When (111) cleavage through a layer of substitutional La on Ir sites in iridium (Ir) (Fm3̄m, no. 225) (La coverage 3.91 atoms nm⁻² or 1 per 4 primitive 1×1 cells, no net cell charge, cleavage through a 2.22 Å interlayer gap) is calculated with PBEsol on rescaled r2SCAN geometries (remark: not checked against measurements; may be of another magnetic state), the change in the rigid work of separation per La atom (from the pure crystal's) is -1.71 eV, the peak traction (in rigid separation, estimated at r2SCAN's peak opening) is 32.9 GPa and the relative change in the peak traction (from the pure crystal's, estimated at r2SCAN's peak opening) is -26.5 %.